We ran r2SCAN-D4//ωB97X-D3(BJ) on the gas-phase oxidative addition CuCp + CH3OH → CuH(CH3O)Cp (remark: the same calculation in ωB97M-V missed its lab check on activation energies) and found that its activation enthalpy at 298 K relative to the separated reactants on the singlet surface is 0.3 kJ/mol.